First-principles data

PBE+D3(BJ) predicts that rock-salt SiC (space group Fm-3m) has a DOS within ~0.2 eV of E_F of 0.132 states/eV per atom.
DFT-PBEsol gives ordered Hf0.5Zr0.5O2 (space group Cmmm) (+1.6% uniaxial deformation along [001]) an ε_s of 32.5. As measured, Hf0.5Zr0.5O2 (alloy, mixed orthorhombic/tetragonal) has a static permittivity of 36 (298 K, 10 nm ALD film, oxygen-rich (10 s ozone dose), 1 kHz, zero bias, small-signal capacitance).
PET-MAD-S 1.6 (machine-learned potential) predicts that Ag3AuCu2Sn2 (space group Pm) (+1.5% biaxial strain in the (010) plane) has an elastic strain energy of 1.815 meV atom⁻¹ and a direction-averaged in-plane stress σ_ip (positive for tension) of 1.115 GPa.
SevenNet-0 (machine-learned potential) gives cubic BaCl2 (space group Fm-3m) a Voigt–Reuss–Hill shear modulus of 8.50 GPa, a VRH-averaged elastic modulus E of 23.04 GPa, an elastic stiffness constant C11 of 43.02 GPa, an elastic stiffness constant C12 of 18.30 GPa, an elastic stiffness constant C44 of 6.59 GPa and a ν_H of 0.355.